Computed values

Compound & System & Theory & Remark & Log10 of the equilibrium fractional coverage by the intact molecule, ignoring reactions (250 °C) \\
\hline
amorphous HfO$_2$ surface with an OH density of 6.7 nm⁻² & HfCl4 adsorbed on a full inhibitor layer of ethanethiol (bound by EtSH + OH* → C2H5S* + H2O; 3.3 per nm²), 1.19 nm² slab cell, gas phase at 10 Pa & transition-state theory on ωB97M-V//r2SCAN+rVV10 & not checked against measurements; one patch of a glass that a learned potential made; with estimated vibrations & 0.0 \\
clean Ru(0001) & bis(ethylcyclopentadienyl)ruthenium adsorbed on a full inhibitor layer of benzenethiol (bound by PhSH → C6H5* + S* + ½ H2; 1.9 per nm²), less one molecule per cell,, 1.57 nm² slab cell, gas phase at 10 Pa & transition-state theory on r2SCAN+rVV10 & not checked against measurements; the inhibitors move aside, over an unknown barrier; with estimated vibrations & 0.0 \\
clean W(110) & HfCl4 adsorbed on a full inhibitor layer of 1,3-diisopropylimidazol-2-ylidene (bound by IiPr → C9H15N2* + ½ H2; 1.3 per nm²), 1.48 nm² slab cell, gas phase at 10 Pa & transition-state theory on rev-vdW-DF2//r2SCAN+rVV10 & not checked against measurements; with estimated vibrations & 0.0 \\
amorphous Al$_2$O$_3$ surface with an OH density of 7.2 nm⁻² & H2 adsorbed on a full inhibitor layer of iodoethane (bound by EtI + H* → C2H5* + HI; 4.5 per nm²), 1.11 nm² slab cell, gas phase at 10 Pa & transition-state theory on r2SCAN+rVV10 & this method missed its lab check on layers' densities and losses; one patch of a glass that a learned potential made; the slab has a lower form & -7.8 \\